First-principles data

WTiLi₂O₆ [R3] by PBEsol -> isochoric thermal pressure coefficient γV at 300 K calculated with PBEsol 4.59 MPa/K
CaTl3 [Pm-3m] by PBEsol -> isochoric thermal pressure coefficient γV at 300 K calculated with PBEsol 3.35 MPa/K, adiabatic temperature rise per unit pressure at 300 K (PBEsol) 16.8 K/GPa
FeB-type thorium monosilicide by PBEsol -> isochoric thermal pressure coefficient γV at 300 K calculated with PBEsol 2.39 MPa/K, magnitude of (∂P/∂T)_V at 300 K from PBEsol 2.39 MPa/K
CsCl-type ZnAg by PBEsol -> isochoric thermal pressure coefficient γV at 300 K calculated with PBEsol 7.35 MPa/K, PBEsol Bα² (α = mean linear CTE at 300 K) 49.4 J/(m³ K²)
Hf₂ScLiN₄ [I-4m2] by PBEsol -> isochoric thermal pressure coefficient γV at 300 K calculated with PBEsol 5.95 MPa/K
rock-salt YS [Fm-3m] by PBEsol -> isochoric thermal pressure coefficient γV at 300 K calculated with PBEsol 3.36 MPa/K, magnitude of (∂P/∂T)_V at 300 K from PBEsol 3.36 MPa/K
Ga₃PtSc₂ [P3m1] by PBEsol -> isochoric thermal pressure coefficient γV at 300 K calculated with PBEsol 2.94 MPa/K
Ta2WB2 [P4/mbm] by PBEsol -> isochoric thermal pressure coefficient γV at 300 K calculated with PBEsol 4.37 MPa/K, abs(mean αL) (PBEsol, 300 K) 4.8 ppm/°C
praseodymium tribromide (PrBr₃) [P6₃/m] by PBEsol -> isochoric thermal pressure coefficient γV at 300 K calculated with PBEsol 1.82 MPa/K, adiabatic temperature rise per unit pressure at 300 K (PBEsol) 12.8 K/GPa
NiAs-type lanthanum monoiodide by PBEsol -> isochoric thermal pressure coefficient γV at 300 K calculated with PBEsol 2.31 MPa/K, adiabatic temperature rise per unit pressure at 300 K (PBEsol) 10.3 K/GPa
erbium monosilicide (ErSi) [Cmcm] by PBEsol -> isochoric thermal pressure coefficient γV at 300 K calculated with PBEsol 2.71 MPa/K
HfZr [Pnma] by PBEsol -> isochoric thermal pressure coefficient γV at 300 K calculated with PBEsol 2.07 MPa/K, magnitude of (∂P/∂T)_V at 300 K from PBEsol 2.07 MPa/K
ZrNb [P4/mmm] by PBEsol -> isochoric thermal pressure coefficient γV at 300 K calculated with PBEsol 1.92 MPa/K, magnitude of (∂P/∂T)_V at 300 K from PBEsol 1.92 MPa/K
Zn₃Li [P6₃/mmc] by PBEsol -> isochoric thermal pressure coefficient γV at 300 K calculated with PBEsol 5.13 MPa/K, PBEsol Bα² (α = mean linear CTE at 300 K) 41.0 J/(m³ K²)
Sm₂O₂CN₂ [P-3m1] by PBEsol -> isochoric thermal pressure coefficient γV at 300 K calculated with PBEsol 2.86 MPa/K, abs(mean αL) (PBEsol, 300 K) 7.9 ppm/°C
CrB-type tantalum monoboride by PBEsol -> isochoric thermal pressure coefficient γV at 300 K calculated with PBEsol 4.31 MPa/K, abs(mean αL) (PBEsol, 300 K) 4.8 ppm/°C